Calculated properties

compound, space group, case, method, remark, result
TaBr5 + BCl3 → TaBr4Cl + BBrCl2 ligand-exchange transition state in the gas phase, -, "singlet path, step 2 of 2", ωB97X-D3(BJ), -, magnitude of the imaginary frequency 166 cm-1; total Hirshfeld charge on the first reactant's atoms 0.10 e
CH3OH* dissociating to CH2OH* + H* on Rh(111) at 2.5 Me-amd/nm², -, "1.57 nm² cell, Me-amd: N,N'-dimethylacetamidinate", rev-vdW-DF2, this method missed its lab check on clean surfaces' barriers, activation barrier from the adsorbed reactant 0.82 eV; reverse activation barrier from the separately adsorbed products 0.84 eV
tetragonal (P42/nmc) Hf0.5Zr0.5O2:Tm with Tm at a cation-site fraction of 6.25% and compensating V_O at an O-site fraction of 1.56%, -, "stress-free, one quasi-random Hf15Zr15Tm2O63 cell", DFT (LDA), not checked against measurements, mean optical permittivity 5.35
solid nickel, Fm-3m, etch reaction Ni(s) + Htfac(g) → Ni(tfac)(g) + 0.5 H2(g) (tfac = trifluoroacetylacetonate), RPBE//r²SCAN+rVV10, only r2SCAN+rVV10 has a lab check's verdict, overall reaction energy per atom removed 2.09 eV
pristine m-HfO2(-111) surface, -, "band of the symmetric N-C stretch of CH3 bonded to N (one mode per cell) at the reacting site after the step SiMe3(NMe2) → SiMe3* + NMe2*, 1.3 nm² cell", r²SCAN+rVV10, the product may have lower forms, mean length of the stretching bonds 1.477 Å; Cartesian force constant between the bond's two atoms (along the bond) 16.5 eV/Å²
amorphous SiO2 (1.4 free OH per nm²), -, "ligand transfer O* + WOF4 → O-WOF3* + F*, which hands F to a top Si atom (originally bonded to 4 O), 1.45 nm² cell", RPBE//r²SCAN+rVV10, "not checked against measurements; one patch of a glass that a learned potential made; the site is in a strained three-membered ring; the surface is metastable, as it has a lower form", "adsorption energy before reaction (negative if bound) 0.32 eV; reaction energy (from the separated reactants to the product) -1.06 eV; reaction energy (from the separated reactants to the product, at the best site found) -0.86 eV"
a single Sb adatom on bare AlN(10-10), -, -, transition-state theory on r²SCAN+rVV10, this method missed its lab check on barriers, rate per path of hopping in the easiest direction (25 °C) 18 s⁻¹; rate per path of hopping in the easiest direction (100 °C) 3100 s⁻¹; rate per path of hopping in the easiest direction (250 °C) 1.1e+06 s⁻¹; rate per path of hopping in the easiest direction (400 °C) 2.8e+07 s⁻¹
"H transfer from adsorbed SiHCl3 to the surface, leaving adsorbed SiCl3, on Si-terminated C54-TiSi2(111) already bearing 8.8 CH3 per square nanometer", -, 1.36 nm² cell, r²SCAN+rVV10//rev-vdW-DF2, "the same calculation in rev-vdW-DF2 missed its lab check on clean surfaces' barriers; the surface itself rearranges; the barrier may be too high, as the path starts above the reactants' lowest state; the layer rearranges into a higher form than its reference, and a lower one may exist; may include a further rebuilding of the surface; a lower path, on which other bonds change too, may exist; the barrier may be too low, as DFT didn't follow the whole path", activation barrier from the adsorbed reactant 1.80 eV
N replacing O near the interface between an Al2O3 overlayer and GaN(0001), -, "4.7 Å into the amorphous Al2O3 from interface 1, the Ga face, (0001), of GaN against Al2O3, at a site bonded to 3 Al", TASK, one site in one model; the same calculation in HSE06 missed its lab check, effective correlation energy U (charge 0) 0.88 eV
homogeneous gas reaction in which TaH2F3 and SiH4 swap ligands to yield TaH3F2 and SiH3F, -, -, CCSD(T)//ωB97X-D3(BJ), "not checked against measurements; its basis overbinds saddles with such heavy atoms, so the barrier is probably too low", "activation enthalpy at 298 K (from separated reactants, singlet path) 54.1 kJ/mol"
Al₈SbAs₇, "F4̄3m, #216", "Br incorporated on the As sublattice, an ordered alloy, on the 24g site with 4 Al neighbours at a mean 2.47 Å", r²SCAN with HSE06 band edges, -, transition level above valence band (+2/0) 1.17 eV; transition level below conduction band (+2/0) 0.49 eV
vacant O site near the junction of GeO2 with the (001) surface of Ge, -, "0.9 Å into the amorphous GeO2 from interface 2, at a site bonded to 2 Ge", TASK, one site in one model; the same calculation in HSE06 missed its lab check, effective correlation energy U (charge +1) -1.83 eV; effective correlation energy U (charge 0) 3.72 eV; effective correlation energy U (charge -1) -1.06 eV